CaRhPd2Ga4 [R-3m] | r2SCAN meta-GGA | unscreened plasma energy of free electrons: 4.97 eV | least unscreened plasma energy over polarisations: 3.06 eV | lowest plasmon: 13.98 eV | plasmonic quality −ε1/ε2 at 633 nm: 0.27 | sunlight absorbed by an opaque piece: 42 % | daylight through a 10 nm film: 36 %
LaCu$_4$Ga [Cmmm, orthorhombic] | r2SCAN meta-GGA | unscreened plasma energy of free electrons: 5.05 eV | least unscreened plasma energy over polarisations: 4.31 eV | lowest plasmon: 12.31 eV | plasmonic quality −ε1/ε2 at 633 nm: 1.0 | sunlight absorbed by an opaque piece: 33 % | daylight through a 10 nm film: 42 %
CaLaCuGa [F$\bar{4}$3m, cubic] | r2SCAN meta-GGA | unscreened plasma energy of free electrons: 4.33 eV | lowest plasmon: 11.18 eV | sunlight absorbed by an opaque piece: 43 % | daylight through a 10 nm film: 21 % | mean interband ε2 from 800 to 2500 nm: 23
LaPt$_3$Ga$_2$ [P6/mmm, hexagonal] | r2SCAN meta-GGA | unscreened plasma energy of free electrons: 5.67 eV | least unscreened plasma energy over polarisations: 3.72 eV | lowest plasmon: 13.10 eV | plasmonic quality −ε1/ε2 at 633 nm: 0.12 | sunlight absorbed by an opaque piece: 39 % | daylight through a 10 nm film: 33 %
Ru$_5$Ir [P$\bar{6}$2m, hexagonal] | r2SCAN meta-GGA | unscreened plasma energy of free electrons: 7.71 eV | least unscreened plasma energy over polarisations: 7.31 eV | lowest plasmon: 10.26 eV | sunlight absorbed by an opaque piece: 28 % | daylight through a 10 nm film: 5 % | width of hyperbolic range: 0.00 eV
SrMgBi$_2$ [I4/mmm, tetragonal] | r2SCAN+rVV10 | unscreened plasma energy of free electrons: 4.08 eV | least unscreened plasma energy over polarisations: 0.32 eV | lowest plasmon: 1.71 eV | width of clear window above plasmon: 0.00 eV | sunlight absorbed by an opaque piece: 52 % | daylight through a 10 nm film: 49 %
YAg$_3$Al$_2$ [Cmmm, orthorhombic] | r2SCAN meta-GGA | unscreened plasma energy of free electrons: 5.37 eV | least unscreened plasma energy over polarisations: 5.07 eV | lowest plasmon: 11.16 eV | plasmonic quality −ε1/ε2 at 633 nm: 0.06 | sunlight absorbed by an opaque piece: 41 % | daylight through a 10 nm film: 33 %
HfZr3Zn4 [P4/mmm] | r2SCAN meta-GGA | unscreened plasma energy of free electrons: 1.98 eV | least unscreened plasma energy over polarisations: 1.79 eV | lowest plasmon: 15.39 eV | sunlight absorbed by an opaque piece: 45 % | daylight through a 10 nm film: 17 % | width of hyperbolic range: 0.00 eV